Computed values

formula	symmetry	system	functional	computed band gap [eV]
IrAl3	Cmcm	-	v2-sregTM	0.0
ordered ZrS0.5Se1.5	No. 31	2D form, 2 layers	r2SCAN+rVV10	0.8
Fe3Pt	No. 194	(0001) surface plane, 19.2 Å film	PBEsol+DMFT	0.0
In2Sn7	P-31m	(10-10) surface, 9.8 Å film	hybrid DFT (HSE06)	0.0
Pb2Sn2S3Se	No. 99	(1 1 0) surface plane, 11.7 Å film	HISS+SOC	1.7
TiNiSi2	No. 129	(1 0 1) surface plane, 9.8 Å film	hybrid DFT (HSE06)	0.0
Cs5CuBi2	No. 166	-	r2SCANh	1.2
YTe2	P4/nmm	-	HSE12s	0.0
Pt2Fe2NiSi2	Cm	-	hybrid DFT (HSE06)	0.0
ZnSb2	P21/c	(001) surface, 4.3 Å film	DFT (r2SCAN)	0.5
NbMo	No. 227	(1 1 0) surface plane, 9.0 Å film	HISS	0.0
BiAs3Se6	No. 11	(1 0 0) surface plane, 21.9 Å film	HISS	1.0